compound & space group & method & ΔH$_f$ [eV atom⁻¹] \\
\hline
PdTi$_2$S$_4$ & C2/m & r2SCAN+rVV10 & -1.33 \\